{"compound": "YSc3Ge4", "space_group": "Cm", "method": "SevenNet-0 (machine-learned potential)", "compression modulus [GPa]": 87}